gas-phase reaction SnMe3(Me-amd) → SnMe3 + Me-amd, Me-amd: N,N'-dimethylacetamidinato
functional: r2SCAN-D4//PBE0-D3(BJ)
remark: not checked against measurements
BDE_298: 279.8 kJ mol⁻¹

gaseous Al(allyl), name: (allyl)aluminium
functional: binary-encounter-Bethe (BEB) theory on Hartree-Fock orbitals with an ωB97M-V threshold
remark: not checked against measurements
electron-impact ionization rate constant (Maxwellian EEDF, T$_e$ = 2 eV): 1e-15 m³/s
electron-impact ionization rate constant (Maxwellian EEDF, T$_e$ = 3 eV): 5.5e-15 m³/s
electron-impact ionization rate constant (Maxwellian EEDF, T$_e$ = 5 eV): 2.5e-14 m³/s
electron-impact ionization rate constant (Maxwellian EEDF, T$_e$ = 10 eV): 1e-13 m³/s

amorphous InGaZnO4, O atom (bonded to 2 In and 2 Zn; 2.39 Å from the defect) at an O vacancy holding one H (charge +1; as H on metal; the missing O was bonded to 2 In and 1 Zn; nearest metals In at 2.1 Å, In at 2.1 Å, Zn at 2.3 Å, Ga at 2.9 Å and Zn at 3.1 Å)
functional: LAK on r2SCAN geometries
remark: such values missed their lab check; a learned potential made the glass; the structure isn't a minimum in HSE06
nuclear quadrupole coupling constant C_Q of ¹⁷O: 2.26 MHz

reaction MoCl$_2$* + H* → MoCl* + HCl* on the Mo(321) surface
functional: harmonic transition-state theory on RPBE//rev-vdW-DF2
remark: the barrier may be far too high, as the path may not begin at the reactant's lowest pose; probably too high; only an estimate, as no saddle converged
log10 of the forward rate constant in s⁻¹ at 200 °C, per site at unit coverages: -10.7
log10 of the forward rate constant in s⁻¹ at 300 °C, per site at unit coverages: -6.3
log10 of the forward rate constant in s⁻¹ at 400 °C, per site at unit coverages: -3.1
log₁₀(k_−1/s⁻¹), reverse step, per site with θ = 1 for each reacting adsorbate, T = 300 °C: 13.1